Computed values

formula & case & theory & remark & thermochemical threshold energy at 0 K [eV] \\
\hline
gas-phase electron-impact dissociative ionization e + AlFBr2 → AlFBr⁺ + Br + 2e & - & ωB97M-V//ωB97X-D3(BJ) & not checked against measurements & 12.17 \\
BCl2⁻ + NSi2H6 channel of dissociative attachment to BCl2(NSi2H6) in the gas phase & - & PBE0-D3(BJ)//ωB97X-D3(BJ) & not checked against measurements & 4.50 \\
gas-phase dissociative electron attachment e⁻ + HfCpF2 → HfCpF + F⁻ & - & PBE0-D3(BJ)//ωB97X-D3(BJ) & not checked against measurements & 3.46 \\
process Si(O)H2(g) + e⁻ → SiH2(g) + O⁺(g) + 2e⁻ & - & ωB97M-V//ωB97X-D3(BJ) & not checked against measurements & 19.98 \\
CH2I⁻ + I dissociation channel of electron attachment to an isolated CH2I2 molecule & - & r²SCAN-D4//ωB97X-D3(BJ) & not checked against measurements & 1.04 \\
gas-phase ion-pair formation e⁻ + GaH2(OMe) → GaH2⁺ + OCH3⁻ + e⁻ & - & CCSD(T)//ωB97X-D3(BJ) & not checked against measurements & 9.59 \\
gas-phase dissociative electron attachment e⁻ + Ge(OH)(dmap) → Ge(dmap)⁻ (rearranged) + OH & dmap: 1-dimethylamino-2-propoxo & PBE0-D3(BJ)//ωB97X-D3(BJ) & not checked against measurements & 4.14 \\
gas-phase dissociative ionization e⁻ + MoCl5(OMe2) → MoCl5 + Me2O⁺ + 2 e⁻ & - & r²SCAN-D4//ωB97X-D3(BJ) & not checked against measurements & 10.10 \\
gas-phase ion-pair dissociation e⁻ + PbOCl2 → PbCl2⁺ + O⁻ + e⁻ & - & CCSD(T)//ωB97X-D3(BJ) & not checked against measurements & 9.64 \\
SF2Cl⁻ + F dissociation channel of electron attachment to an isolated SF3Cl molecule & - & CCSD(T)//ωB97X-D3(BJ) & not checked against measurements & 0.24 \\
gas-phase dissociative ionization e⁻ + SiCl2(NHtBu) → SiCl2⁺ + NHtBu + 2 e⁻ & - & ωB97M-V//ωB97X-D3(BJ) & not checked against measurements & 12.04 \\
gas-phase ion-pair formation e⁻ + AlMe2I → AlMeI⁺ + CH3⁻ + e⁻ & - & PBE0-D3(BJ)//ωB97X-D3(BJ) & not checked against measurements & 10.18 \\
gas-phase ion-pair dissociation e⁻ + MoHF → MoH⁺ + F⁻ + e⁻ & - & ωB97M-V//ωB97X-D3(BJ) & not checked against measurements & 9.24 \\
dissociative electron attachment to gas-phase PH2(NCO) forming NCO⁻ and PH2 & - & PBE0-D3(BJ)//ωB97X-D3(BJ) & not checked against measurements & 0.13 \\
the gas-phase dissociative ionization e⁻ + Me2S → SMe⁺ + CH3 + 2 e⁻ & parent molecule: dimethyl sulfide & B2GP-PLYP-D3(BJ)//ωB97X-D3(BJ) & not checked against measurements & 12.12 \\
InH2⁻ + PH3 channel of dissociative attachment to InH2(PH3) in the gas phase & - & PBE0-D3(BJ)//ωB97X-D3(BJ) & not checked against measurements & -0.93 \\
gas-phase ion-pair formation e⁻ + Ir(MeCp)(CO)2 → Ir(CO)2⁻ + MeCp⁺ + e⁻ & - & B2GP-PLYP-D3(BJ)//ωB97X-D3(BJ) & not checked against measurements; a ground state's spin is unsure & 9.90 \\
Co(OH)⁻ + O dissociation channel of electron attachment to an isolated CoO(OH) molecule & - & PBE0-D3(BJ)//ωB97X-D3(BJ) & not checked against measurements & 3.21 \\
gas-phase dissociative electron attachment e⁻ + BMeCl → BCl + CH3⁻ & - & ωB97M-V//ωB97X-D3(BJ) & not checked against measurements & 2.65 \\
gas-phase ion-pair formation e⁻ + Mg(NH2)(OiPr) → Mg(OiPr)⁺ (rearranged) + NH2⁻ + e⁻ & - & CCSD(T)//ωB97X-D3(BJ) & not checked against measurements & 9.97 \\
gas-phase dissociative electron attachment e⁻ + SeCl(SMe) → SeCl⁻ + SMe & - & PBE0-D3(BJ)//ωB97X-D3(BJ) & not checked against measurements & 0.13 \\
the gas-phase dissociative electron attachment e⁻ + CrCl3 → CrCl2 + Cl⁻ & - & ωB97M-V//ωB97X-D3(BJ) & not checked against measurements & -0.76 \\
the gas-phase dissociative electron attachment e⁻ + SnMe3(OH) → SnMe3 + OH⁻ & - & CCSD(T)//ωB97X-D3(BJ) & not checked against measurements & 2.38 \\
gas-phase dissociative electron attachment e⁻ + RhMeF2 → RhMeF⁻ + F & - & ωB97M-V//ωB97X-D3(BJ) & not checked against measurements & 1.93 \\